Formula	Space group	System	Functional	Lowest optical phonon at the zone centre (negative if imaginary) [cm⁻¹]
VRh	Cmmm	-0.8% uniaxial strain along [001]	r2SCAN	142.5
K₂PbGeBr₆	R3	at 3 GPa	r2SCAN	22.77